First-principles data

Crystal & Symmetry & System & Theory & Remark & Result \\
\hline
Li$_{6}$ZnO$_{4}$ (lithium zinc oxide) & P4$_{2}$/nmc & (001) in-plane biaxial strain of +1.5% & GGA-PBE & - & strain energy 2.157 meV/atom; average in-plane stress (tensile positive) 2.855 GPa \\
hexagonal diamond Sn & - & (11$\bar{2}$0) in-plane biaxial strain of -2% & GFN1-xTB (tight binding) & - & strain energy 7.830 meV/atom; average in-plane stress (tensile positive) -1.726 GPa \\
beta-SiC & - & (001) in-plane biaxial strain of +0.5% & Tersoff (force field) & - & strain energy 0.674 meV/atom; average in-plane stress (tensile positive) 2.072 GPa \\
SrMnSbF & P4/nmm & -3% [001] uniaxial strain & PET-OMat-S (machine-learned potential) & doubtful: it relaxed to a cell whose proportions differ from the given one's by over 8% & strain energy 3.208 meV/atom; uniaxial tensile stress (negative in compression) -1.297 GPa \\
ScVZn$_{2}$ intermetallic & P4/mmm & +2.4% shear deformation between [100] and [001] & MACE-MPA-0 (machine-learned potential) & - & strain energy 2.034 meV/atom; shear stress component 1.667 GPa \\
matlockite-type BaFCl & P4/nmm & (001) in-plane biaxial strain of +2.4% & GGA-PBE & - & strain energy 3.880 meV/atom; average in-plane stress (tensile positive) 1.147 GPa \\
ordered SnW$_{0.5}$Mo$_{0.5}$S$_{4}$ & Pmm2 & ε$_{biax}$ = -4.5% in the (100) plane, all other strains zero & rev-vdW-DF2 & doubtful: it includes the strain energy of another functional's geometry & strain energy 17.47 meV/atom \\
ordered CuTa$_{0.5}$Nb$_{0.5}$S$_{3}$ & Pmc2$_{1}$ & -0.8% [010] uniaxial strain & PET-OMAD-S (machine-learned potential) & - & strain energy 0.206 meV/atom; uniaxial tensile stress (negative in compression) -0.424 GPa \\
Zn$_{2}$PCl & P3m1 & ε$_{biax}$ = -3.6% in the (0001) plane, all other strains zero & LDA & - & strain energy 32.61 meV/atom; average in-plane stress (tensile positive) -7.229 GPa \\
Cd$_{2}$PCl & - & isolated sheet, uniaxial ΔL/L$_{0}$ = +2.4% along the in-plane direction orthogonal to a shortest lattice vector & PET-MAD-S 1.6+D3(BJ) (machine-learned potential) & - & strain energy 2.077 meV/atom; uniaxial stress (tension positive) 0.746 N/m \\
HfZrWC (hafnium zirconium tungsten carbide) & P$\bar{6}$m2 & -3% strain along the [0001] axis, no transverse cell relaxation & PET-OMat-S (machine-learned potential) & - & strain energy 13.18 meV/atom; uniaxial tensile stress (negative in compression) -8.790 GPa \\
YInN$_{2}$ (yttrium indium nitride) & P2$_{1}$/m & (010) in-plane biaxial strain of -1.5% & GGA-PBEsol & - & strain energy 7.002 meV/atom; average in-plane stress (tensile positive) -5.594 GPa \\